DFT results

Task: estimate the DFT (r2SCAN) result for Si dangling bond with two N and one O back bonds near the Si(001)/Si2N2O interface (3.5 Å into the amorphous Si2N2O from interface 1, total charge +1, reaction: among the atoms of Si-H + H on an anion, a step that breaks O-H and forms H-H) (remark: one path at one site in one model; the H2 is bound to the site; not checked against measurements).
Answer: ΔE_IS relative to a lone neutral dangling bond, H2 gas and a hole at E_v of Si -0.22 eV

Q: What does B2GP-PLYP-D3(BJ)//ωB97X-D3(BJ) give for the gas-phase dissociative ionization e⁻ + InMe(iPr) → In(iPr) + CH3⁺ + 2 e⁻ (remark: not checked against measurements)?
A: The minimum energy thermochemically required for the reaction at 0 K is 10.82 eV.

Task: estimate the PBE0-D3(BJ)//ωB97X-D3(BJ) result for the gas-phase dissociation GaBr3(PMe3) → GaBr2(PMe3) + Br (remark: not checked against measurements).
Answer: bond dissociation energy D_0 3.83 eV

Q: What does r2SCAN+rVV10 give for GeH4 adsorbed on fluorinated β-Ga2O3(010), with 2.9 terminal F and 8.7 bridging F per nm² (coverage 0.73 per nm², intact) (remark: the surface is metastable, as it has a lower form)?
A: The net charge of the adsorbed species by Bader partitioning is 0.18 e and the adsorbate-induced shift of the vacuum level is -0.63 eV.

Task: estimate the ωB97M-V/SMD//B3LYP-D4 with no outer waters result for [TiO(C3H4O4)(H2O)4]²⁺(aq) (distorted octahedral, singlet, ligand bound by 1 carboxyl O, protonated at carboxyl O ×2; ligand, in any protonation state: malonate).
Answer: net atomic charge of titanium from intrinsic atomic orbitals 1.45 e, intrinsic atomic orbital charge on the malonate ligand 0.22 e, ⟨q_IAO⟩ of the H₂O ligands 0.21 e, oxo ligand charge (IAO) -0.53 e and intrinsic atomic orbital (IAO) charge of the most positive hydrogen 0.457 e

Task: estimate the harmonic transition-state theory on rev-vdW-DF2 result for the *Al(CH3CH(CH2)CH3)2 + *RhCl(PF3)2 → *Al(CH3CH(CH2)CH3)2Cl + *Rh(PF3)2 step over the Al–Rh-terminated RhAl (110) facet (remark: this method missed its lab check on barriers; no saddle, as the path falls straight to the products).
Answer: common logarithm of the rate constant of the forward reaction in s⁻¹ per site, at 200 °C and unit coverages 11.3, common logarithm of the rate constant of the forward reaction in s⁻¹ per site, at 300 °C and unit coverages 11.6 and common logarithm of the rate constant of the forward reaction in s⁻¹ per site, at 400 °C and unit coverages 11.9

Task: estimate the r2SCAN ΔSCF on r2SCAN+rVV10 geometries result for a Cl atom (bonded to Mo, and to Hf of the surface; Cl-Mo 2.46 Å, Cl-surface Hf 2.72 Å) of intact adsorbed MoOCl4 on hydroxylated m-HfO2(-111) with terminal and bridging OH coverages of 2.3 and 2.3 nm⁻² (0.76 nm⁻² coverage) (remark: not checked against measurements; partly dissociated, with a bond stretched by over 18%; a bond of the surface opens).
Answer: Cl 2p3/2 core-level shift with respect to Mo-bound Cl in gaseous MoOCl4 -1.99 eV, Cl 2p3/2 binding-energy shift excluding final-state relaxation, relative to Cl bound to Mo in gaseous MoOCl4 -0.97 eV and final-state relaxation contribution to the Cl 2p3/2 chemical shift from chlorine bonded to molybdenum in the free MoOCl4 molecule -1.02 eV

Q: What does B2GP-PLYP-D3(BJ)//ωB97X-D3(BJ) give for the gas-phase dissociative ionization e⁻ + Ti(SiMe3)Cl3 → TiCl3⁺ + SiMe3 + 2 e⁻ (remark: not checked against measurements)?
A: The minimum energy thermochemically required for the reaction at 0 K is 10.85 eV.

Q: What does scalar-relativistic r2SCAN give for an isolated pair of neutral Y and La atoms (lowest electronic state found)?
A: The highest occupied molecular orbital energy at a separation of 2.4 Å is -2.93 eV.

Task: estimate the DFT (r2SCAN) result for a missing In atom paired with substitutional Li on the Zn site in indium gallium zinc oxide (P2/m, no. 10) (cation-ordered structure, In site coordinated by 6 O, average distance 2.19 Å, total magnetic moment 2 μB for q = 0 and 1 μB for q = -1) (remark: the same atoms are lower as another defect; this method missed its lab check).
Answer: transition level ε(0/−) measured from the VBM 0.25 eV and transition level ε(0/−) measured down from the CBM 1.54 eV

Task: estimate the r2SCAN+rVV10 result for an N atom (in C12H30HfN3; bonded to 2 C and Hf; one of 3 alike) of the adsorbed product of the step Si-H* + Hf(NEt2)4 → Si-Hf(NEt2)3* + HNEt2 on Si(100)-(2×1), with one H on each dimer atom (coverage 0.85 per nm²) (remark: the product may have lower forms).
Answer: d(N–C) 1.45 Å, d(N–Hf) 2.01 Å and vertical offset Δz from the highest non-H atom of the pre-adsorption surface 3.9 Å

Task: estimate the transition-state theory on r2SCAN+rVV10 result for the reaction Cl* + H* → HCl(g) (recombinative desorption) at the two atoms of one dimer (Si-Cl and Si-H) on otherwise clean Si(001)-2×1 in which one As atom sits in the nearest like top site that has no bond to the site (surface cell area 2.36 nm²) (remark: this method missed its lab check on barriers; the products lie above the transition state; the saddle may be that of another motion).
Answer: log k (base 10, s⁻¹), 400 °C -6.1, log k (base 10, s⁻¹), 600 °C -1.3, log k (base 10, s⁻¹), 800 °C 1.7 and log k (base 10, s⁻¹), 1000 °C 3.8

Task: estimate the r2SCAN+rVV10 result for iPrOH adsorbed on dried amorphous SiO2, with strained, exposed Si and 1.4 free OH per nm² (not dissociated, surface concentration 0.69E14 cm-2) (remark: one small patch, and a learned potential made the glass; the surface is metastable, as it has a lower form; at best metastable, as a reacted form is lower in r2SCAN+rVV10).
Answer: shortest bond from adsorbate O to surface Si 1.82 Å, maximum adsorption-induced C–O bond length change 0.068 Å, maximum adsorption-induced C–H bond length change -0.013 Å and maximum change in C–C bond length upon adsorption -0.011 Å

Task: estimate the RPBE//rev-vdW-DF2 result for WO3_ads on tungsten (110) (remark: the same calculation in rev-vdW-DF2 missed its lab check on binding energies).
Answer: ΔG_ads (harmonic approximation, 200 °C, 10 Pa) -3.49 eV, ΔG_ads (harmonic approximation, 300 °C, 10 Pa) -3.22 eV and ΔG_ads (harmonic approximation, 400 °C, 10 Pa) -2.95 eV

Task: estimate the harmonic transition-state theory on rev-vdW-DF2 result for the reaction AlH2(Cp)* → AlH2* + (Cp)* on Al-terminated RuAl(100) (remark: this method missed its lab check on barriers).
Answer: decadic logarithm of the forward rate coefficient in s⁻¹ at 200 °C 5.7, decadic logarithm of the forward rate coefficient in s⁻¹ at 300 °C 6.9, decadic logarithm of the forward rate coefficient in s⁻¹ at 400 °C 7.8, log10 of the reverse reaction rate per site in s⁻¹ at unit coverages and 300 °C 7.4 and log₁₀ of the surface reaction probability per collision from the gas phase at 300 °C 0.0

Task: estimate the detailed balance with unit sticking on rev-vdW-DF2 result for Al[iPrNC(CH3)NiPr]Cl2 on the (110) face of NiAl exposing both Al and Ni atoms (iPr-amd: N,N'-diisopropylacetamidinate) (remark: this method missed its lab check on binding energies).
Answer: log10 of the rate constant for desorption in s⁻¹ at 200 °C 8.3, log10 of the rate constant for desorption in s⁻¹ at 300 °C 10.3 and log10 of the rate constant for desorption in s⁻¹ at 400 °C 11.7